crystal & symmetry & method & remark & result & lab value \\
\hline
Sc$_3$AlC$_3$ & Pnma, No. 62 & HSE06 hybrid DFT & - & calculated smallest direct gap 0.66 eV; calculated E$_g$^SOC 0.64 eV; calculated min. direct gap (incl. SOC) 0.66 eV & - \\
CoCr(BO3)2 & R-3 & HSE06 hybrid DFT & - & calculated smallest direct gap 3.57 eV & - \\
La$_2$Pt$_2$O$_7$ & Fd-3m, No. 227 & GW (G0W0 from r2SCAN) & - & calculated smallest direct gap 2.76 eV; VBM quasiparticle weight Z 0.74; quasi-particle pole strength at the conduction band bottom 0.76; calculated E$_g$^SOC 2.30 eV; calculated min. direct gap (incl. SOC) 2.46 eV & - \\
C$_{14}$H$_{16}$S$_4$ & P-1, No. 2 & HSE06 hybrid DFT & - & calculated smallest direct gap 3.08 eV; calculated E$_g$^SOC 3.08 eV & - \\
Ba4CePd3O12 & #12 & HSE06 hybrid DFT & - & calculated smallest direct gap 3.49 eV; calculated E$_g$^SOC 3.39 eV & - \\
Pb3SnBr6Cl2 & C2/m & r2SCAN+rVV10 & - & calculated smallest direct gap 2.60 eV; calculated E$_g$^SOC 1.74 eV & - \\
RbS$_2$AtO$_8$ & C2/m, No. 12 & HSE06 hybrid DFT & - & calculated smallest direct gap 4.00 eV; calculated E$_g$^SOC 4.06 eV; calculated min. direct gap (incl. SOC) 4.23 eV & - \\
Sr7Ag2Al6F34 & C2/m & HSE06 hybrid DFT & - & calculated smallest direct gap 5.32 eV; calculated E$_g$^SOC 5.23 eV & - \\
Na$_2$PmSmS$_4$ & P2/m, No. 10 & r2SCAN meta-GGA & 4f levels left out & calculated smallest direct gap 2.56 eV & - \\
AgPtF$_4$ & I4/mcm, No. 140 & HSE06 hybrid DFT & - & calculated smallest direct gap 1.48 eV & - \\
NaSn$_4$(PO$_4$)$_3$ & R3c, No. 161 & HSE06 hybrid DFT & - & calculated smallest direct gap 4.85 eV; calculated E$_g$^SOC 4.77 eV; calculated min. direct gap (incl. SOC) 4.78 eV & - \\
CsKCd$_2$Cl$_6$ & Cmcm, No. 63 & r2SCAN+rVV10 & - & calculated smallest direct gap 3.52 eV & - \\
Si (elemental silicon) & P2$_1$/m, No. 11 & HSE06 hybrid DFT & - & calculated smallest direct gap 0.80 eV; calculated E$_g$^SOC 0.80 eV & Si (cubic, Fd-3m): band gap = 1.11 eV; Si (diamond, Fd-3m): smallest direct gap = 3.35 eV (0 K, at zone centre) \\
Tl$_3$CeSb$_2$S$_6$ & C2/m, No. 12 & HSE06 hybrid DFT & - & calculated smallest direct gap 1.39 eV & - \\
Ag$_2$Al$_2$Te$_3$Se & C2, No. 5 & HSE06 hybrid DFT & - & calculated smallest direct gap 2.07 eV; calculated E$_g$^SOC 1.91 eV; calculated min. direct gap (incl. SOC) 1.91 eV & - \\
TlCrGeTe$_3$ & P2$_1$/m, No. 11 & HSE06 hybrid DFT & - & calculated smallest direct gap 0.56 eV & - \\